First-principles data

Calculations on a (110)-oriented Mg₃PtAu₂ surface (space group P4/mmm) (11.2 Å film) with TASK (remark: doubtful) yield a mean density of states in a window of roughly ±0.2 eV centred on EF of 0.285 states/eV per atom.
Calculations on Pd₄Au₃Sn₂ (space group C2/m) with PBEsol yield a mean density of states in a window of roughly ±0.2 eV centred on EF of 0.308 states/eV per atom.
Calculations on a (11-20)-oriented Y₂Ni₂Se surface (space group R-3m) (7.8 Å film) with HISS yield a mean density of states in a window of roughly ±0.2 eV centred on EF of 0.356 states/eV per atom, a spin polarization around the Fermi energy of 19.99 % and a maximum spin magnetic moment on a single atom of 0.837 μ_B.
Calculations on the (10-10) surface of ScRuSi (space group P-62m) (11.9 Å film) with r2SCAN yield a mean density of states in a window of roughly ±0.2 eV centred on EF of 0.452 states/eV per atom.
With PBEsol, we obtain for Fe₂Hf₃Si₄ (space group C2/m) a mean density of states in a window of roughly ±0.2 eV centred on EF of 0.492 states/eV per atom, an isotropic shear modulus μ (Hill approximation) of 105.4 GPa, a polycrystalline Young's modulus (Hill) of 264.3 GPa, an isotropic Poisson ratio (VRH) of 0.254, a longitudinal sound velocity vl (polycrystalline) of 5.792 km s⁻¹ and a vt (polycrystal) of 3.327 km s⁻¹.
With r2SCAN+D3(BJ)+SOC, we obtain for a 2D sheet of Ta₂Se (space group P4/nmm) (1 layer) a mean density of states in a window of roughly ±0.2 eV centred on EF of 0.644 states/eV per atom.
With PBEsol, we obtain for a (100)-oriented Co₄Zn surface (space group I4/m) (8.3 Å film) a mean density of states in a window of roughly ±0.2 eV centred on EF of 1.100 states/eV per atom, a spin polarization around the Fermi energy of -70.65 % and a maximum spin magnetic moment on a single atom of 1.879 μ_B.
Calculations on the (111) surface of CmPd3 (space group Pm-3m) (7.1 Å film) with r2SCAN (remark: not the ground state) yield a mean density of states in a window of roughly ±0.2 eV centred on EF of 0.327 states/eV per atom, a spin polarization around the Fermi energy of 19.97 % and a maximum spin magnetic moment on a single atom of 6.598 μ_B.